1. a free-standing (011) film of 8 cation layers cut from polar orthorhombic (Pca21) Hf0.5Zr0.5O2, polar axis c, Hf and Zr in alternate planes, with 3 × (O replaced by NH) on each face per 37 Å² cell: one-shot HSE06 on r²SCAN+rVV10 orbitals and geometries (remark: not checked against measurements; the bare film is only metastable; it may have no barrier to the lower form; sensitive to the arrangement of H; only metastable) Δ(E_vac − E_VBM) relative to the bare film (bulk VBM, mean of the two faces) -0.94 eV